Calculated properties

BN (F-43m), $\mathrm{O_{i}}$ center | DFT-HSE06 | r$_{min}$(O–N), charge state q = +1: 1.27 Å | r$_{min}$(O–N), charge state q = 0: 1.30 Å | r$_{min}$(O–B), charge state q = -2: 1.47 Å